crystal, symmetry, functional, Debye temperature from elastic constants [K]
Zn2Hg2S3Se, Pm, PBEsol, 218.5
VZn2CdGa3, C2/m, r2SCAN, 364.3